Computed values

formula; system; theory; remark; result
beta-Ga2O3; N substituting for O, 3-coordinate O site, mean O–Ga bond length 1.87 Å, spin-only moments 0 μB (charge +1) and 1 μB (charge 0); DD-r²SCAN; "a lower electronic state was found; the host also self-traps holes; from an extrapolated curve; such barriers missed their lab check, and real ones can be far lower"; Marcus capture barrier (hole capture at charge 0) 0.14 eV
wurtzite GaN; vacancy–B complex (V_Ga–B_Ga), spin magnetic moments of 2 and 1 μB in charge states -1 and -2, respectively; DD-r²SCAN; such barriers missed their lab check, and real ones can be far lower; "Marcus capture barrier (electron capture at charge -1) 0.35 eV; Marcus capture barrier (hole capture at charge -2) 0.91 eV"